[PBEsol] Ta2NbVN4 (P4mm) (remark: not the ground state; doubtful; without LO-TO splitting): highest phonon wavenumber at q = 0 (without LO–TO splitting) = 660 1/cm